First-principles data

compound	space group	system	theory	D(E) averaged from about 0.4 eV below to about 0.4 eV above EF [states/eV per atom]
Nb4Si3Ta	C2/c, no. 15	Ge(Si) (next to 8 Nb and 2 Si), substitution level 1/12	HSE	0.402
CuTe2Zr6	P31m, no. 157	-	r2SCAN+SOC	0.609